Calculated properties

compound & case & theory & remark & thermodynamic transition level ε(+5/+2) relative to the valence band maximum of amorphous ZrO2 [eV] \\
\hline
O vacancy with added N near the amorphous ZrO2/amorphous Al2O3 interface & 0.1 angstroms inside the Al2O3 (amorphous) from interface 1 & HSE06 & one site in one model; the passivant doesn't stay bonded at the defect; includes a wider rearrangement of the stack; an unsure charge correction; its depth differs with its charge; this method missed its lab check & 1.07 \\